Simulation summary

* ZrO2 in the tetragonal P42/nmc structure with Al replacing 18.8% of the cations, charge-balanced by vacancies on 4.69% of the O sites, stress-free, one quasi-random Zr26Al6O61 cell: HSE06 hybrid DFT (remark: not checked against measurements; the tetragonal cell is distorted, and is tetragonal only on average) mean optical permittivity 4.33
* pristine surface of amorphous InGaZnO4, surface Ga atom (bonded to 3 O, and to Cl of the adsorbate; 1.1 Å below the adsorbate-free surface's top heavy atom) beside reacted Si2Cl6 (split into Cl5Si2 (on O and Zn) and Cl (on Ga)), coverage 0.86 per nm²: PBEsol ΔSCF on r2SCAN+rVV10 geometries (remark: its lab check passed, but had no case like this; one small patch, and a learned potential made the glass; its calibration, in a metal, may not carry over; other products may be lower) core-level Ga 2p3/2 binding energy (from the vacuum level of the adsorbate-free surface, calibrated to one measured line) 1123.48 eV
* bare W(110), reaction [C2H6N]* + HfCp(OMe)3 → OMe* + [C2H6N]Hf(C5H5)(OMe)2 (HfCp(OMe)3 = (cyclopentadienyl)trimethoxohafnium) at a full inhibitor layer of bis(dimethylamino)dimethylsilane (bound by SiMe2(NMe2)2 → SiC4H12N* + C2H6N*; 1.3 per nm²), 1.48 nm² cell: rev-vdW-DF2//r2SCAN+rVV10 (remark: not checked against measurements) reaction energy (from the separated reactants to the separated products) 0.25 eV
* amorphous In-Ga-Zn oxide (In:Ga:Zn = 10:1:1), In atom (bonded to 5 O; 2.64 Å from the defect) at interstitial H (charge +1; as a hydroxyl; nearest metals In at 2.6 Å, In at 2.7 Å, In at 2.8 Å, Ga at 3.0 Å and In at 3.2 Å): r2SCAN meta-GGA (remark: such values missed their lab check, which had only other elements; a learned potential made the glass) quadrupole coupling C_Q of ¹¹⁵In 229 MHz, field-gradient asymmetry η 0.70